First-principles data

[DFT-r2SCAN] Co2NiIrAl4 [R-3m], neutral Al vacancy, site 6c at 0 0 0.37, Al-rich (remark: ends as Co on Al's site beside a vacancy of Co): E_form = 2.72 eV
[DFT-r2SCAN] orthorhombic ordered W0.75Mo0.25 [No. 71], neutral Mo vacancy, Mo-rich: E_form = 3.58 eV